Compound; Symmetry; Functional; Valence-band separation E_v1 − E_v2 [eV]
CsLa2AgS4; Cmcm; r²SCAN+rVV10; 0.00
Mg2Pd3O8; C2/m; DFT (r2SCAN); 0.15
BeZnSn2As4; I-4; DFT (r2SCAN); 0.00
Tl2SrCaCl6; R3; r²SCAN+rVV10; 0.02